r2SCAN predicts that the ZnRh₅Mo₄ (110) surface (space group P4/mmm, No. 123) (3.9 Å film) has a work function Φ of 4.6 eV.

SevenNet-0 (machine-learned potential) gives W_In in A15 InNb₃ (1 in 8) a substitution energy E_sub of -0.4 eV.

vdW-DF2 gives IrLaGe₂Si (space group I4mm, No. 107) a density of electronic states g(E) within roughly 0.2 eV on either side of the Fermi level of 0.338 states/eV per atom.

r2SCAN gives tetragonal TiSnO₃ an a of 3.805 Å and a c lattice constant of 4.579 Å.

LDA gives the face-centered cubic Ni (111) surface (8.0 Å film) a density of electronic states g(E) within roughly 0.2 eV on either side of the Fermi level of 1.825 states/eV per atom, a DOS spin polarization near E_F of -79.82 % and a max. atomic spin moment m_s of 0.671 μ_B.

PBEsol predicts that Cr_W in Mo₃WTaN₅ (space group P3m1, No. 156) (1 in 4) (remark: doubtful) has a substitution energy E_sub of -0.8 eV.

r2SCAN+SOC predicts that Al_Zn in Zn₂Pt₉Nb (space group P4/mmm, No. 123) (1 in 4) (remark: doubtful: it includes the strain energy of another functional's geometry) has a substitution energy E_sub of -1.4 eV.

HISS gives the (110) surface of NH4At (space group P-43m) (15.4 Å film) a calculated E_g of 3.5 eV.